Computed values

Calculations on a Ga atom (bonded to 4 O at 1.83 to 1.93 Å) in amorphous InGaZnO4 of low density (4.75 g/cm³) (defect-free, quenched sample 2) with LAK on r²SCAN geometries (remark: such values missed their lab check; a learned potential made the glass) yield a C_Q(⁷¹Ga) of 23.7 MHz.